According to LAK on r2SCAN geometries, an In atom (bonded to 6 O at 2.08 to 2.40 Å) in amorphous InGaZnO₄ generated with a cooling rate of 270 K/ps (quenched structure 6, no defects) (remark: such values missed their lab check, which had only other elements; a learned potential made the glass; the sign means little, as η is near 1) has a nuclear quadrupole interaction constant C_Q(¹¹⁵In) of 187 MHz.